DFT results

r²SCAN+rVV10, with faces that a learned potential relaxed and DFT didn't gives Cs3CoBr5 in I4/mcm a formation energy of a 5 nm particle, from slabs that a learned potential relaxed and DFT didn't of -1.561 eV per atom. r²SCAN, with faces that a learned potential relaxed and DFT didn't predicts that NbGaGe in Cmcm has a formation energy of a 5 nm particle, from slabs that a learned potential relaxed and DFT didn't of -0.133 eV per atom.